Simulation summary

r²SCAN+rVV10 run on monoclinic NaCdInBr4 [P2_1/m, no. 11] finished: Cd–Br nearest-neighbor distance = 2.58 angstrom, Na–Br nearest-neighbor distance = 2.92 angstrom, In–Br nearest-neighbor distance = 3.13 angstrom
r2SCAN run on orthorhombic Y2PSe [Pmmn, no. 59] finished: Y–P nearest-neighbor distance = 2.74 angstrom, Y–Se nearest-neighbor distance = 2.86 angstrom
r2SCAN run on hexagonal Ba3Ca2(PO4)3F [P6_3/m, no. 176] finished: P–O nearest-neighbor distance = 1.54 angstrom, Ca–O nearest-neighbor distance = 2.45 angstrom, Ba–F nearest-neighbor distance = 2.50 angstrom
r2SCAN run on rhombohedral Y8CSe3S3 [R-3m, no. 166] finished: Y–C nearest-neighbor distance = 2.52 angstrom, Y–S nearest-neighbor distance = 2.71 angstrom, Y–Se nearest-neighbor distance = 2.87 angstrom
r²SCAN+rVV10 run on triclinic C22H28Cl6O2Sn2 [P-1, no. 2] finished: H–C nearest-neighbor distance = 1.08 angstrom, first-neighbor distance r(C–C) = 1.38 angstrom, C–O nearest-neighbor distance = 1.45 angstrom, Sn–C nearest-neighbor distance = 2.14 angstrom, Sn–Cl nearest-neighbor distance = 2.36 angstrom
r²SCAN+U run on rhombohedral Na6NpO6 [R-3, no. 148] finished: Np–O nearest-neighbor distance = 2.09 angstrom, Na–O nearest-neighbor distance = 2.29 angstrom
r2SCAN run on rhombohedral Pd2CuGe4 [R-3m, no. 166] finished: Pd–Ge nearest-neighbor distance = 2.51 angstrom, Cu–Ge nearest-neighbor distance = 2.55 angstrom
r2SCAN run on orthorhombic K3RuH7 [Fmm2, no. 42] finished: Ru–H nearest-neighbor distance = 1.64 angstrom, K–H nearest-neighbor distance = 2.55 angstrom
r2SCAN run on tetragonal Ni2RuIr [I-4m2, no. 119] finished: Ni–Ir nearest-neighbor distance = 2.55 angstrom, Ni–Ru nearest-neighbor distance = 2.55 angstrom
r2SCAN run on monoclinic Ho2Si4CN6 [P2_1/c, no. 14] finished: Si–N nearest-neighbor distance = 1.72 angstrom, Si–C nearest-neighbor distance = 1.86 angstrom, Ho–N nearest-neighbor distance = 2.31 angstrom
r2SCAN run on orthorhombic Gd2Mg3Ni2 [Cmmm, no. 65] finished: first-neighbor distance r(Ni–Ni) = 2.49 angstrom, Gd–Ni nearest-neighbor distance = 2.79 angstrom, Mg–Ni nearest-neighbor distance = 2.84 angstrom, first-neighbor distance r(Mg–Mg) = 3.17 angstrom
r2SCAN run on orthorhombic Zr3Ir2PdZn2Al [Amm2, no. 38] finished: Pd–Al nearest-neighbor distance = 2.51 angstrom, Pd–Zn nearest-neighbor distance = 2.59 angstrom, Ir–Al nearest-neighbor distance = 2.66 angstrom, Zr–Ir nearest-neighbor distance = 2.76 angstrom
r2SCAN run on TaPd12Zn3 [P4/mmm] finished: Pd–Zn nearest-neighbor distance = 2.70 angstrom, first-neighbor distance r(Pd–Pd) = 2.74 angstrom, Ta–Pd nearest-neighbor distance = 2.74 angstrom
r²SCAN+rVV10 run on monoclinic Cu2Te3 [C2/m, no. 12] finished: first-neighbor distance r(Cu–Cu) = 2.36 angstrom, Cu–Te nearest-neighbor distance = 2.50 angstrom
r2SCAN run on tetragonal HfVSn4 [I4/mcm, no. 140] finished: Hf–V nearest-neighbor distance = 2.88 angstrom, V–Sn nearest-neighbor distance = 2.90 angstrom
r²SCAN+U run on Cs2MnP2O7 [Pnma] finished: P–O nearest-neighbor distance = 1.50 angstrom, Mn–O nearest-neighbor distance = 2.06 angstrom, Cs–O nearest-neighbor distance = 2.89 angstrom
r2SCAN run on monoclinic Ag3Sb3O6(PO4)2 [P2_1/c, no. 14] finished: P–O nearest-neighbor distance = 1.50 angstrom, Sb–O nearest-neighbor distance = 1.94 angstrom, Ag–O nearest-neighbor distance = 2.35 angstrom
r2SCAN run on tetragonal ScSi2 [I4_1/amd, no. 141] finished: first-neighbor distance r(Si–Si) = 2.36 angstrom, Sc–Si nearest-neighbor distance = 2.73 angstrom
r2SCAN run on triclinic Mg2B2O5 [P1, no. 1] finished: B–O nearest-neighbor distance = 1.34 angstrom, Mg–O nearest-neighbor distance = 1.96 angstrom
r2SCAN run on tetragonal Y5ScCu4 [P4/mmm, no. 123] finished: Y–Cu nearest-neighbor distance = 2.97 angstrom, first-neighbor distance r(Sc–Sc) = 3.46 angstrom
r2SCAN run on hexagonal Zr3IrPt2Al3 [P-62m, no. 189] finished: Pt–Al nearest-neighbor distance = 2.58 angstrom, Ir–Al nearest-neighbor distance = 2.62 angstrom, Zr–Ir nearest-neighbor distance = 2.74 angstrom
r²SCAN+U run on monoclinic Cs2UCl5F [Cm, no. 8] finished: U–F nearest-neighbor distance = 2.08 angstrom, U–Cl nearest-neighbor distance = 2.61 angstrom, Cs–F nearest-neighbor distance = 3.24 angstrom, Cs–Cl nearest-neighbor distance = 3.57 angstrom
r²SCAN+rVV10 run on orthorhombic Ba2LaGaSe5 [Cmc2_1, no. 36] finished: Ga–Se nearest-neighbor distance = 2.35 angstrom, La–Se nearest-neighbor distance = 2.89 angstrom, Ba–Se nearest-neighbor distance = 3.23 angstrom
r²SCAN+rVV10 run on monoclinic C7H5O2Cl [P2_1, no. 4] finished: H–O nearest-neighbor distance = 0.99 angstrom, C–H nearest-neighbor distance = 1.08 angstrom, C–O nearest-neighbor distance = 1.23 angstrom, first-neighbor distance r(C–C) = 1.38 angstrom, C–Cl nearest-neighbor distance = 1.74 angstrom